Relaxed structures from a DFT study of the gas-phase oxygen transfer Ru(cymene) + N2O → RuO(cymene) + N2; cymene: p-cymene

They can include metastable forms and fragments. Learned potentials proposed many of the starting structures.

A free molecule (10 C, 14 H, 1 O and 1 Ru atoms, singlet), relaxed in ωB97X-D3(BJ):
26
pbc="F F F"
Ru 1.01 1.385 0.067
C -1.445 3.156 -1.678
H -2.449 3.017 -2.111
H -1.489 4.002 -0.977
H -0.756 3.42 -2.493
C -0.997 1.899 -0.979
C -0.27 0.902 -1.675
H -0.013 1.064 -2.723
C 0.214 -0.261 -1.014
H 0.815 -0.979 -1.574
C -0.004 -0.449 0.385
C 0.521 -1.66 1.13
H 0.571 -1.367 2.192
C 1.932 -2.064 0.694
H 2.616 -1.203 0.74
H 1.939 -2.464 -0.334
H 2.315 -2.859 1.352
C -0.478 -2.817 0.995
H -1.481 -2.529 1.349
H -0.569 -3.133 -0.057
H -0.145 -3.688 1.582
C -0.73 0.568 1.076
H -0.85 0.493 2.159
C -1.222 1.714 0.402
H -1.695 2.51 0.98
O 2.66 1.34 0.511

The products' complex (10 C, 14 H, 2 N, 1 O and 1 Ru atoms, triplet), relaxed in ωB97X-D3(BJ):
28
pbc="F F F"
Ru 1.118 1.057 -0.087
C -1.356 3.039 -1.578
H -2.435 3.068 -1.803
H -0.811 3.146 -2.527
H -1.12 3.908 -0.947
C -0.992 1.749 -0.884
C -1.034 1.662 0.534
H -1.358 2.523 1.121
C -0.623 0.477 1.185
H -0.63 0.423 2.276
C -0.149 -0.641 0.429
C 0.306 -1.889 1.166
H 0.709 -1.542 2.132
C 1.424 -2.647 0.449
H 1.8 -3.457 1.094
H 2.26 -1.973 0.212
H 1.065 -3.117 -0.482
C -0.907 -2.791 1.441
H -1.35 -3.144 0.495
H -1.691 -2.256 2
H -0.61 -3.675 2.027
C -0.151 -0.567 -0.997
H 0.185 -1.413 -1.597
C -0.564 0.626 -1.637
H -0.516 0.697 -2.725
N 2.671 3.576 -1.172
N 2.146 2.694 -0.789
O 2.613 0.467 0.664

The reactants' complex (10 C, 14 H, 2 N, 1 O and 1 Ru atoms, triplet), relaxed in ωB97X-D3(BJ):
28
pbc="F F F"
Ru 1.502 -0.501 0.378
C 0.633 -3.836 0.194
H 0.909 -4.054 1.236
H -0.211 -4.491 -0.079
H 1.487 -4.096 -0.448
C 0.249 -2.387 0.026
C 0.431 -1.726 -1.222
H 0.874 -2.269 -2.06
C 0.098 -0.36 -1.368
H 0.288 0.147 -2.316
C -0.42 0.39 -0.267
C -0.738 1.863 -0.456
H -0.037 2.231 -1.224
C -0.52 2.704 0.802
H 0.504 2.584 1.187
H -1.237 2.444 1.598
H -0.669 3.769 0.568
C -2.169 2.01 -0.994
H -2.901 1.642 -0.257
H -2.398 3.067 -1.202
H -2.312 1.439 -1.925
C -0.665 -0.287 0.963
H -1.071 0.256 1.817
C -0.318 -1.654 1.104
H -0.451 -2.145 2.071
N 3.37 0.027 0.939
N 2.789 1.018 0.547
O 2.983 2.215 0.39

The reactants' complex (10 C, 14 H, 2 N, 1 O and 1 Ru atoms, triplet), relaxed in ωB97X-D3(BJ):
28
pbc="F F F"
Ru -0.645 0.729 1.102
C -0.146 3.738 -0.155
H -1.202 3.988 -0.333
H 0.128 4.106 0.844
H 0.467 4.272 -0.9
C 0.08 2.252 -0.254
C -0.796 1.421 -1.003
H -1.655 1.857 -1.517
C -0.634 0.013 -0.96
H -1.383 -0.622 -1.434
C 0.453 -0.592 -0.256
C 0.622 -2.101 -0.21
H 1.269 -2.314 0.658
C 1.347 -2.58 -1.475
H 1.532 -3.665 -1.433
H 0.74 -2.374 -2.372
H 2.315 -2.07 -1.6
C -0.696 -2.851 0.002
H -1.236 -2.467 0.88
H -0.498 -3.924 0.155
H -1.358 -2.767 -0.875
C 1.405 0.25 0.382
H 2.236 -0.194 0.935
C 1.191 1.648 0.425
H 1.855 2.28 1.02
N -1.991 -0.367 2.469
N -2.038 0.612 3.124
O -1.36 1.721 2.782
